Computed values

Y3Ni2CuAl3 (P-62m, no. 189) | SevenNet-0 (machine-learned potential) | polycrystalline shear modulus in the Voigt-Reuss-Hill approximation 23.27 GPa | Hill Young's modulus E_H 64.11 GPa | elastic constant C11 115.3 GPa | elastic constant C12 68.16 GPa | elastic constant C13 79.28 GPa | elastic constant C33 102.4 GPa